Computed values

formula; space group; system; method; remark; result
TaWS2Te2; Cm; -; r²SCAN+D3(BJ); -; E_f -0.63 eV per atom
Rh3Cr; Pm-3m; -; PBE; -; lowest optical-branch frequency at the BZ center (negative for an imaginary mode) 159.1 cm^-1
MnMg3Te4; P-4m2; +2.25% biaxial strain in the (001) plane, other dimensions held; MACE-MPA-0 (machine-learned potential); -; "energy relative to the unstrained structure 8.043 meV atom⁻¹; average in-plane stress (tensile positive) 1.613 GPa"
WCoP; Pnma; +4.5% shear strain between [100] and [010]; revPBE; doubtful: the average over energy may be far from the value at the Fermi level itself, and can even change the other way; D(E) averaged from about 0.4 eV below to about 0.4 eV above EF 0.646 states/eV per atom